1. NbPZr in Pnma, r²SCAN meta-GGA geometry, axes labelled c, a, b from longest to shortest: LAK + Boltzmann transport with a constant relaxation time (remark: the same calculation in r2SCAN missed its lab check on Hall coefficients for a constant mean free path) weak-field ordinary Hall coefficient at 295 K with the magnetic field along the a axis -3.17 ×10⁻¹⁰ m³/C, ordinary Hall effect (OHE) coefficient in a weak b-axis magnetic field at 295 K (negative for electrons) -7.35 ×10⁻¹⁰ m³/C, low-field ordinary R_H (295 K, H ∥ c) -8.48 ×10⁻¹⁰ m³/C, orientationally averaged weak-field ordinary Hall coefficient at 295 K -6.33 ×10⁻¹⁰ m³/C